DFT results

r2SCAN+rVV10 run on ScNbO₄(110) (P2/c) grown on BaSnO₃(110) (Pm-3m) finished: W_sep = 1.64 J m-2, shortest interfacial contact distance = 1.98 Å, interface dipole Δ = 0.211 eV
r2SCAN+rVV10 run on Ru₂Si(001) (Pnma) grown on TiN(100) (Fm-3m) finished: W_sep = 2.32 J m-2, shortest interfacial contact distance = 1.82 Å, contact potential difference (CPD) = 1.91 eV